First-principles data

HSEsol predicts that Mg16Cd7SnTe8Se16 in Pm has a magnetic moment of 0.00 μB/atom.